First-principles data

Crystal & Symmetry & Method & Result \\
\hline
KInBr$_{4}$ & Ama2 & r2SCAN, static, by perturbation theory & powder d$_{eff}$ in the static limit 3.45 pm/V; static SHG coefficient d for parallel polarizations in the optimal direction 4.78 pm/V \\
Ru$_{3}$Be & P4/nmm & r2SCAN meta-GGA & magnetic moment 0.00 Bohr magnetons per atom \\